DFT results

reaction GeF2I2(g) → GeFI2(g) + F(g) by PBE0-D3(BJ)//ωB97X-D3(BJ) (remark: not checked against measurements) -> BDE(0 K) 4.76 eV
inward diffusion of P at the Ni-terminated δ-Ni2Si(100) surface, axes b < a < c, 1.9 P atoms/nm², from its most stable site on the surface to that up to 2.15 Å deep by rev-vdW-DF2 + harmonic transition-state theory (remark: not checked against measurements; the saddle leads to a state with a displaced host atom) -> log10 of the rate coefficient in 1/s at 200 °C -2.8, log10 of the rate coefficient in 1/s at 300 °C -0.1, log10 of the rate coefficient in 1/s at 400 °C 1.7
a-InGaZnO (In:Ga:Zn = 1:1:2), O atom (bonded to 2 In and 2 Zn; 3.05 Å from the defect) (the higher in coupling of 2 such) at an O vacancy (charge 0; the missing O was bonded to 1 In, 1 Ga and 2 Zn; nearest metals In at 1.5 Å, Zn at 2.2 Å, Zn at 2.3 Å, Ga at 2.7 Å and Zn at 3.5 Å) by DFT-r2SCAN (remark: such values missed their lab check; a learned potential made the glass) -> ¹⁷O QCC (C_Q) 2.03 MHz, quadrupolar asymmetry 0.50
a-InGaZnO4 (cooling rate 3 K/ps), Ga atom (bonded to 4 O; 2.37 Å from the defect) at interstitial H (charge +1; as a hydroxyl; nearest metals Ga at 2.3 Å, Ga at 2.4 Å, In at 2.6 Å, Ga at 3.0 Å and Ga at 3.0 Å) by LAK on r²SCAN geometries (remark: such values missed their lab check; a learned potential made the glass) -> C_Q(⁷¹Ga) -28.9 MHz
gas-phase dissociative electron attachment e⁻ + BEt2Cl → BEt2 + Cl⁻ by CCSD(T)//ωB97X-D3(BJ) (remark: not checked against measurements) -> thermodynamic threshold energy at 0 K 1.83 eV
gaseous HfH2F, name: fluorodihydridohafnium by CCSD(T)//ωB97X-D3(BJ) (remark: not checked against measurements; a structure keeps a stray imaginary mode) -> vertical ionization potential 7.92 eV, adiabatic ionization energy 7.44 eV
polar orthorhombic hafnia in Pca21, N(O), Wyckoff 4a site, coordinated by 3 Hf and 1 O, mean neighbour distance 2.21 Å by DFT-r2SCAN -> N–O nearest-neighbour bond length for charge +5 1.29 Å, nitrogen displacement from the lattice site in the +5 charge state 1.86 Å, N–O nearest-neighbour bond length for charge +4 1.35 Å, nitrogen displacement from the lattice site in the +4 charge state 1.54 Å
hydroxylated MgO(111), with 13.1 bridging OH per nm², band of the bend of OH bonded to Hf and three Mg (the lower in wavenumber of 2 such; one mode per cell) at the reacting site after the step O-H* + HfCl4 → O-HfCl3* + HCl, simulation cell of 0.9 nm² by rev-vdW-DF2 (remark: such values missed their lab check in r2SCAN+rVV10; the product may have lower forms) -> band position (harmonic approximation) 828 cm-1
the gas-phase dissociation SeCl(NH2) → Se(NH2) + Cl by CCSD(T)//ωB97X-D3(BJ) (remark: not checked against measurements) -> BDE(0 K) 2.54 eV
amorphous Al2O3 with 7.2×10¹⁴ OH/cm², reaction [C2H3O2]* + WF6 → F* + [C2H3O2]WF5* at a full inhibitor layer of acetic acid (bound by AcOH + OH* → C2H3O2* + H2O; 5.4 per nm²), less one molecule per cell,, 10 Pa gas pressure, 1.11 nm² cell by transition-state theory on rev-vdW-DF2//r²SCAN+rVV10 (remark: not checked against measurements; one patch of a glass that a learned potential made; the reference layer relaxed to a lower form; the slab has a lower form; with estimated vibrations) -> log10 of the rate constant from the adsorbed state in s⁻¹ at 400 °C 5.5
short-circuited CoSi2(001)/AlN(0001)/CoSi2(001) capacitor with a wurtzite film and Si-terminated electrodes, 8 cation layers in the film, CoSi2 (CaF2 prototype) strained to the film's in-plane lattice, sharp-interface monodomain model by r²SCAN+rVV10 (remark: this method missed its lab check; an electrode reconstructed; includes any change in the interface's bonding) -> ΔΦB for electrons (P away from electrode − P toward electrode) -1.18 eV, change in electron Schottky barrier height on polarization reversal, scaled to a thick film (P away from minus toward the electrode) -1.13 eV, effective screening length λ_eff -0.037 Å
isolated neutral He–Sr diatomic system, most stable electronic state found, E = 0 for the dissociated atoms by scalar-relativistic ωB97M-V (remark: not checked against measurements) -> interaction energy at a separation of 1.3 Å 8.977 eV, interaction energy at a separation of 1.4 Å 6.343 eV, interaction energy at a separation of 1.5 Å 4.491 eV, interaction energy at a separation of 1.6 Å 3.203 eV, interaction energy at a separation of 1.8 Å 1.704 eV, interaction energy at a separation of 2 Å 0.996 eV
AlH2Cl/Cu(111) by RPBE//rev-vdW-DF2 (remark: the same calculation in rev-vdW-DF2 missed its lab check on binding energies) -> adsorption free energy in the harmonic approximation at 200 °C and 10 Pa 0.24 eV, adsorption free energy in the harmonic approximation at 300 °C and 10 Pa 0.49 eV, adsorption free energy in the harmonic approximation at 400 °C and 10 Pa 0.74 eV
gaseous MoF3, name: molybdenum trifluoride by ωB97M-V//ωB97X-D3(BJ) -> Mo 4d AO contribution to the ionized MO (vertical ionization) 78 %, F 2p AO contribution to the ionized MO (vertical ionization) 18 %, root-mean-square orbital radius r_rms of the electron removed by vertical ionization 1.2 Å
amorphous WO3 surface bearing 4.1 OH groups per square nanometer, a model of the native oxide on W metal, H2O adsorbed on a full inhibitor layer of butanethiol (bound by BuSH + OH* → C4H9S* + H2O; 4.1 per nm²), 10 Pa gas pressure, 1.46 nm² cell by transition-state theory on rev-vdW-DF2//r²SCAN+rVV10 (remark: r2SCAN+rVV10 missed its lab check on layers' densities and losses; one patch of a glass that a learned potential made) -> lg θeq for molecular adsorption at 250 °C, with no reactions considered -6.5
gas-phase dissociation ZnEt(NiPr2) → ZnEt + NiPr2 by B2GP-PLYP-D3(BJ)//ωB97X-D3(BJ) (remark: not checked against measurements) -> BDE(0 K) 3.09 eV
near-interfacial H_i defect in an a-HfO2/a-SiO2 stack, site in a-HfO2 at 4.0 Å from interface no. 2, bound to 1 O in the +1 state and to 3 Hf in the -1 state by TASK (remark: one site in one model; the H stays a proton, with its electrons on the stack's own atoms; not converged with the cell's size; its depth differs with its charge; the same calculation in HSE06 missed its lab check) -> defect effective U parameter centered on charge state 0 -2.30 eV
bare Ru(0001) slab, chlorotrimethylsilane adsorbed, supercell area of 1.01 nm² by rev-vdW-DF2//r²SCAN+rVV10 (remark: this method missed its lab check on desorption) -> molecular E_ads, negative for exothermic adsorption -0.68 eV
amorphous form of Ga2O3, O atom (bonded to 3 Ga; 2.66 Å from the defect) at interstitial H (charge -1; as H on metal; nearest metals Ga at 1.5 Å, Ga at 2.9 Å, Ga at 2.9 Å, Ga at 3.0 Å and Ga at 3.0 Å) by HSE06 on r²SCAN geometries (remark: such values missed their lab check; a learned potential made the glass; usually not the lowest form at this charge; includes a lasting rearrangement of the glass) -> ¹⁷O QCC (C_Q) -5.32 MHz
HCl adsorbed on bare TiN(111), ending in Ti, coverage 1.08 per nm², reacted: split into Cl (on Ti) and H (on Ti), 1 Cl-H bond opened by vdW-DF2 (remark: the same calculation in r2SCAN+rVV10 missed its lab check; other products may be lower) -> reactive adsorption energy from the gas (negative if exothermic) -4.28 eV
a-Si3N4 surface at coverages of 4.3 nm⁻² for NH2 and 4.3 nm⁻² for NH, etch step (*N)2SiF2 + HF(g) + NH3(g) → (*N)SiF3 + *NH + NH3(g) (HF breaking the Si-N back bond, with NH3 as the proton's relay; once the site has reacted with 1 HF), Si site with initial bond lengths Si-F 1.59, 1.61 Å and Si-N 1.73, 1.75 Å, breaking the 1.75 Å bond, 1.16 nm² cell by RPBE//r²SCAN+rVV10 (remark: not checked against measurements; one patch of a glass that a learned potential made; one site of one small amorphous model; the surface is metastable, as it has a lower form) -> co-adsorption energy of the two reactant molecules (negative if bound) -0.63 eV
pristine RuAl (110) facet, Ge atom (in GeH2; bonded to 2 H, and to 2 Ru of the surface) of reacted GeH4 (split into GeH2 (on Ru) and 2 × H (on Ru)), adsorption density 1.00 nm⁻² by r²SCAN ΔSCF on r²SCAN+rVV10 geometries (remark: its lab check passed, but had no case like this; a 3p hole stands in for the 3d one; other products may be lower) -> Ge 3d5/2 core-level binding energy relative to EF (calibrated against one experimental peak) 28.47 eV
amorphous InGaO_x (In/Ga = 2/1), In atom (neighbours O at 2.09, 2.10, 2.12, 2.16 and 2.24 Å; nearest metal In at 3.16 Å; 5.02 Å from the defect) at an O vacancy holding one H (charge 0; as H on metal; the missing O was bonded to 2 In and 1 Ga; nearest metals In at 1.9 Å, In at 2.0 Å, Ga at 2.7 Å, In at 3.4 Å and In at 3.6 Å) by HSE06 on r²SCAN geometries (remark: not checked against measurements; a learned potential made the glass; it may ionize in a larger cell; this method's Ga and In couplings were 30 to 70% too small in two measured radicals; the isotropic part lacks core polarization; this form is never the stable one in HSE06) -> isotropic ¹¹⁵In HFCC 112 MHz, ¹¹⁵In HFCC (smallest-magnitude principal component) 108 MHz, intermediate-magnitude principal value of the ¹¹⁵In hyperfine tensor 109 MHz, ¹¹⁵In hyperfine coupling tensor principal component (largest in magnitude) 119 MHz
gas-phase dissociation AlCl3(NH3)⁻ → AlCl2(NH3)⁻ (as loosely held pieces) + Cl by ωB97M-V//ωB97X-D3(BJ) (remark: not checked against measurements) -> ΔE of dissociation at 0 K 4.13 eV
non-crystalline SiOCN with 11 atom % H (represented by Si40O40N18C10H14), reaction Si-N + HCl → Si-Cl + H-N of one molecule with one Si-N bond, at one 1.72 Å bond picked as typical, with the attacked Si bonded to 2 O and 2 N, and the leaving N to 3 Si at angles of 122° and 127° to the bond, with the molecule beside it, before it reacts by r²SCAN+rVV10 (remark: the glass is a bond-switching model) -> separation between the Si under attack and the departing N 1.73 Å, d(Si–Cl) between the attacked atom and the Cl from the molecule 3.14 Å, d(Cl_molecule–H_transferred) 1.30 Å, d(N_leaving–H_transferred) 3.71 Å
Cl-covered Si(001)-2×1, with one Ge atom just under the site, reaction H(g) + Cl* → HCl(g) (abstraction by a radical) at a surface Si atom, 2.36 nm² cell by r²SCAN+rVV10 -> transition-state interatomic distance of the H–Cl bond made in the reaction 1.67 Å, transition-state interatomic distance of the Si–Cl bond broken in the reaction 2.21 Å, lower bound on the imaginary frequency of the transition state 692 cm-1
gaseous TiHF3, name: trifluorohydridotitanium by ωB97M-V//ωB97X-D3(BJ) -> H 1s AO contribution to the ionized MO (vertical ionization) 58 %, Ti 3d AO contribution to the ionized MO (vertical ionization) 26 %, Ti 4s AO contribution to the ionized MO (vertical ionization) 10 %, root-mean-square orbital radius r_rms of the electron removed by vertical ionization 1.1 Å
2H-WS2 in P63/mmc, C on S's site, with the pure elements as reservoirs by rev-vdW-DF2 with HSE06 band edges (remark: not checked against measurements) -> defect formation energy E^f for a mid-gap Fermi level 3.62 eV, thermodynamically stable charge state at EF = E_VBM + Eg/2 -1 e
gaseous TeEt2, name: diethyltellurium by r²SCAN-D4//ωB97X-D3(BJ) (remark: not checked against measurements; the ion is at best metastable) -> adiabatic electron affinity (anion is a weakly bound complex of fragments) -0.10 eV, E(neutral) − E(anion) at the optimised anion geometry (weakly bound fragments) 1.79 eV
gas-phase reaction Al(N(CH3)2)2I → Al(N(CH3)2)2 + I by r²SCAN+rVV10//PBE0-D3(BJ) (remark: not checked against measurements) -> ΔrH(298 K) 347.4 kJ/mol
dissociation of adsorbed CH3N(CH3)CHCH(CH3)O into CH3N(CH2)CHCH(CH3)O* and H* on Si-terminated NiSi2(111) by harmonic transition-state theory on r²SCAN+rVV10//rev-vdW-DF2 (remark: the same calculation in rev-vdW-DF2 missed its lab check on barriers; no saddle was found on the path) -> log10 of the rate constant of the forward reaction in s⁻¹ at 200 °C 5.4, log10 of the rate constant of the forward reaction in s⁻¹ at 300 °C 6.8, log10 of the rate constant of the forward reaction in s⁻¹ at 400 °C 7.8, 300 °C reverse rate constant per site at unit coverages, log10(k/s⁻¹) 2.9
oxygen vacancy with incorporated nitrogen near the interface between amorphous HfO2 and the amorphous In2O3 beneath it, 0.0 Å into the a-HfO2 from interface 1 by DFT-HSE06 (remark: one site in one model; a lower structure may be missing; includes a wider rearrangement of the stack; not checked against measurements) -> DFT reaction energy of passivation against N2 molecules, EF at mid-gap in amorphous In2O3 (negative values exothermic) 1.20 eV, energy change on passivation from NH3, evolving 3/2 H2, with the Fermi level at midgap of amorphous In2O3 (exothermic < 0) 2.31 eV